Calculated properties

RPBE//rev-vdW-DF2 gives HCOOH(ads) → COOH(ads) + H(ads) on Ru(0001) at a PF<sub>3</sub> precoverage of 2.9 nm⁻² (lateral cell area: 1.02 nm²) a transition-state energy relative to the adsorbed reactant of 0.72 eV, an E<sub>TS</sub> − E(separately adsorbed products) of 1.12 eV and a transition-state energy relative to that on the clean surface, both referenced to the gas phase of 0.15 eV.
r2SCAN+rVV10//rev-vdW-DF2 gives MoO<sub>2</sub>Cl<sub>2</sub>(ads) → MoO<sub>2</sub>Cl(ads) + Cl(ads) on Mo(321) at a CO precoverage of 7.2 nm⁻² (lateral cell area: 1.11 nm²) (remark: the same calculation in rev-vdW-DF2 missed its lab check on clean surfaces' barriers; the layer rearranges into a higher form than its reference, and a lower one may exist; it may split as it lands; the barrier may be too high, as the path starts above the reactants' lowest state; the surface itself rearranges) a transition-state energy relative to the adsorbed reactant of 0.60 eV.
optB88-vdW//rev-vdW-DF2 predicts that ligand dissociation Ir(CH<sub>3</sub>C(O)CHC(CH<sub>2</sub>)O)(C<sub>2</sub>H<sub>4</sub>)<sub>2</sub>* → Ir(C<sub>2</sub>H<sub>4</sub>)<sub>2</sub>* + CH<sub>3</sub>C(O)CHC(CH<sub>2</sub>)O* on the (100) facet of Ir (remark: the same calculation in rev-vdW-DF2 missed its lab check; a bond is so stretched that an adsorbate may be little more than its pieces; the barrier may be too low, as DFT didn't follow the whole path) has a transition-state energy relative to the adsorbed reactant of 0.22 eV.
r2SCAN+rVV10//rev-vdW-DF2 gives the H-transfer step from adsorbed CH<sub>4</sub> to the Rh(100) surface, CH<sub>4</sub>* → CH<sub>3</sub>* + H* (remark: the same calculation in rev-vdW-DF2 missed its lab check) a transition-state energy relative to the adsorbed reactant of 0.42 eV and an apparent activation energy relative to the gas-phase reactant of 0.20 eV.
RPBE//rev-vdW-DF2 gives the surface reaction Al(N(CH<sub>3</sub>)<sub>2</sub>)3* -> Al(N(CH<sub>3</sub>)<sub>2</sub>)2* + N(CH<sub>3</sub>)<sub>2</sub>* on RuAl(100) with Al termination, precovered with 11.2 F per nm² (lateral cell area: 1.61 nm²) (remark: the layer rearranges into a higher form than its reference, and a lower one may exist; the barrier may be too high, as the path starts above the reactants' lowest state; the search may have missed a lower arrangement of the layer) a transition-state energy relative to the adsorbed reactant of 0.37 eV.
r2SCAN+rVV10//rev-vdW-DF2 predicts that the reaction [CH3][N]1[Si]2[N]([CH3])[C]12[CH3]* → cyclo[C(CH3)N(CH3)SiN(CH3)]* on Ni/Si-terminated NiSi(010) (axes b < a < c) (remark: the same calculation in rev-vdW-DF2 missed its lab check; further bonds break past the saddle) has a transition-state energy relative to the adsorbed reactant of 0.34 eV.
r2SCAN+rVV10//rev-vdW-DF2 predicts that dissociation of adsorbed AlI<sub>2</sub> into AlI* and I* on Al-terminated Ni<sub>2</sub>Al<sub>3</sub>(10-11) (remark: the same calculation in rev-vdW-DF2 missed its lab check) has a transition-state energy relative to the adsorbed reactant of 0.01 eV.